compound; system; method; remark; result
bare Ru(0001) slab; "reaction Ru(tmm)(CO)3 → C7H5O3Ru* + H* (by C-H scission; Ru(tmm)(CO)3 = tricarbonyl(trimethylenemethane)ruthenium) at a full inhibitor layer of butyl(dimethylamino)dimethylsilane (bound by SiMe2(nBu)(NMe2) → SiC8H20N* + ½ H2; 1.9 per nm²), slab cell with a surface area of 1.57 nm²"; rev-vdW-DF2//r2SCAN+rVV10; "not checked against measurements; a higher saddle may lie on the way; the inhibitors move aside, over an unknown barrier; the top may be a constrained point on the way into the layer"; "transition-state energy (relative to the separated reactants) 0.08 eV; shift of the transition-state energy by the inhibitor (inhibited less uninhibited surface, each at its best site) 3.12 eV"
OH-terminated amorphous HfO2 (6.7 OH nm⁻²); "reaction O-H* + MoO2Cl2 → O-MoO2Cl* + HCl at a full inhibitor layer of 3-hexyne (bound by hexyne + H* → C6H11*; 2.5 per nm²), less one molecule per cell,, slab cell with a surface area of 1.19 nm²"; HSE06-D3(BJ)//r2SCAN+rVV10; "not checked against measurements; from a constrained structure, not a true saddle; one patch of a glass that a learned potential made"; "transition-state energy (relative to the separated reactants) -1.21 eV; shift of the transition-state energy by the inhibitor (inhibited less uninhibited surface, each at its best site) -0.06 eV"
bare W(110) slab; "reaction Hf(NMe2)4 → Hf(NMe2)3* + NMe2* (Hf(NMe2)4 = tetrakis(dimethylamido)hafnium) at a full inhibitor layer of pinacolborane (bound by HBpin → BC6H12O2* + ½ H2; 2.7 per nm²), slab cell with a surface area of 1.48 nm²"; r2SCAN+rVV10; "not checked against measurements; from a constrained structure, not a true saddle; the inhibitors move aside, over an unknown barrier"; "transition-state energy (relative to the separated reactants) 3.92 eV; activation barrier (from the adsorbed state) 4.69 eV; shift of the transition-state energy by the inhibitor (inhibited less uninhibited surface, each at its best site) 7.51 eV"